crystal & space group & theory & result \\
\hline
Ta2Se9 & P-1 & r2SCAN+rVV10 shifted to the HSE06 gap & index of refraction at 589 nm along a principal axis tilted 17° from b 2.70; refractive index n for 589 nm light polarised at 25° to the c axis 3.47; refractive index at 589 nm in a direction 6° from the a axis 4.58 \\
Al2S3 & C2/m & r2SCAN shifted to the HSE06 gap & n(589 nm) nearly ⊥ ab 2.54; refractive index nb at 589 nm 2.58; refractive index at 589 nm in a direction 10° from the a axis 2.59 \\
CsKZn2Cl6 & C2/c & r2SCAN+rVV10 shifted to the HSE06 gap & refractive index along the c axis at 589 nm 1.63; RI (589 nm, ⊥ bc plane) 1.65; refractive index nb at 589 nm 1.65 \\
BiICl4 & C2/c & r2SCAN shifted to the HSE06 gap + spin-orbit coupling & refractive index n for 589 nm light polarised at 38° to the c axis 2.15; refractive index nb at 589 nm 2.16; refractive index at 589 nm in a direction 41° from the a axis 2.61 \\